Computed values

formula, symmetry, system, theory, remark, result
TiNi2Si6, "P-3m1, No. 164", -, DFT (LDA), -, density of states within about 0.2 eV of the Fermi energy 0.410 states/eV per atom
MnAu2Sn, "Fm-3m, No. 225", +0.75% uniaxial deformation along [111], MS2, -, density of states within about 0.2 eV of the Fermi energy 0.263 states/eV per atom; ⟨v_F⟩ 9.056 10⁵ m/s; near-E_F spin polarization -31.35 %; maximum site-projected spin moment 3.987 Bohr magnetons; energy difference ΔE with respect to the unstrained lattice 0.237 meV atom⁻¹; uniaxial stress σ (positive in tension) 0.644 GPa
ZrNi2In3, "P6/mmm, No. 191", -, vdW-DF2, -, density of states within about 0.2 eV of the Fermi energy 0.686 states/eV per atom
Ir4CoAl5, "P4/mmm, No. 123", -, DFT-PBEsol, -, density of states within about 0.2 eV of the Fermi energy 0.234 states/eV per atom; near-E_F spin polarization 0.37 %; maximum site-projected spin moment 0.295 Bohr magnetons
CuAlOSe, "P4/nmm, No. 129", under 0.5 GPa, r2SCAN+rVV10, -, density of states within about 0.2 eV of the Fermi energy 0.199 states/eV per atom
Co2Pt5Ni3, "C2/m, No. 12", "+1.6% (001) biaxial strain, out-of-plane dimension fixed", r2SCAN-L, -, density of states within about 0.2 eV of the Fermi energy 1.066 states/eV per atom; near-E_F spin polarization -59.87 %; maximum site-projected spin moment 1.999 Bohr magnetons
cubic perovskite BaNbO3, -, +1% isotropic strain within the (111) plane, SCAN+rVV10, -, density of states within about 0.2 eV of the Fermi energy 0.253 states/eV per atom; energy difference ΔE with respect to the unstrained lattice 2.522 meV atom⁻¹; mean in-plane stress (negative in compression) 3.167 GPa
Cd3SnS2Se2, "Pmm2, No. 25", -, DFT-r2SCAN, -, density of states within about 0.2 eV of the Fermi energy 0.110 states/eV per atom
Ta3Co5, "Cmmm, No. 65", under 16 GPa, DFT-r2SCAN, -, density of states within about 0.2 eV of the Fermi energy 0.796 states/eV per atom
AuZn5, "F-43m, No. 216", -, HSEsol, -, density of states within about 0.2 eV of the Fermi energy 0.244 states/eV per atom
AuSn4, "I41/a, No. 88", -, TM, -, density of states within about 0.2 eV of the Fermi energy 0.488 states/eV per atom; energy per atom referenced to the Ccce structure 42.60 meV atom⁻¹
Zr4CrC2N3, "I4mm, No. 107", -, DFT-r2SCAN, not the ground state, density of states within about 0.2 eV of the Fermi energy 0.274 states/eV per atom; near-E_F spin polarization 16.45 %; maximum site-projected spin moment 2.475 Bohr magnetons
TiIn7, "Fm-3m, No. 225", -, HSEsol, -, density of states within about 0.2 eV of the Fermi energy 0.589 states/eV per atom
Ni4IrPdGe2, "P-4m2, No. 115", -, mBEEF, -, density of states within about 0.2 eV of the Fermi energy 0.979 states/eV per atom
MgBiF6, "C2/m, No. 12", -, MS-PBEl, -, density of states within about 0.2 eV of the Fermi energy 0.531 states/eV per atom
Hf2Mn3Fe, "R-3m, No. 166", +2.25% isotropic strain within the (10-10) plane, DFT-r2SCAN, -, density of states within about 0.2 eV of the Fermi energy 0.585 states/eV per atom; near-E_F spin polarization 27.50 %; maximum site-projected spin moment 2.175 Bohr magnetons
TiWAlC, P-3m1, on the lattice of TiCrAlC, rSCAN, -, density of states within about 0.2 eV of the Fermi energy 0.289 states/eV per atom
Sc5Co4Si, P4/mmm, -, DFT-r2SCAN, -, density of states within about 0.2 eV of the Fermi energy 0.313 states/eV per atom; G_Hill 61.38 GPa; VRH Young's modulus 152.4 GPa; elastic stiffness coefficient c11 176.4 GPa; elastic stiffness coefficient c12 55.34 GPa; elastic stiffness coefficient c13 62.41 GPa
NbIr2Al, "Fm-3m, No. 225", -, DFT-PBEsol, -, density of states within about 0.2 eV of the Fermi energy 1.428 states/eV per atom; ⟨v_F⟩ 2.305 10⁵ m/s
Hf6Al2O, "P-3m1, No. 164", in the unit cell of Ti6Al2O, DFT-PBEsol, -, density of states within about 0.2 eV of the Fermi energy 0.845 states/eV per atom
Ga3AlNSb3, "R3m, No. 160", -, DFT-PBEsol, -, density of states within about 0.2 eV of the Fermi energy 0.195 states/eV per atom
PtSi2, "C2/m, No. 12", -, DFT-PBEsol, -, density of states within about 0.2 eV of the Fermi energy 0.196 states/eV per atom
CrHfPt6, "P4/mmm, No. 123", -, DFT (LDA), -, density of states within about 0.2 eV of the Fermi energy 0.973 states/eV per atom; near-E_F spin polarization 60.70 %; maximum site-projected spin moment 2.712 Bohr magnetons
1T-TiSeS, "P3m1, No. 156", -, LDA (VWN), -, density of states within about 0.2 eV of the Fermi energy 0.269 states/eV per atom; ⟨v_F⟩ 3.204 10⁵ m/s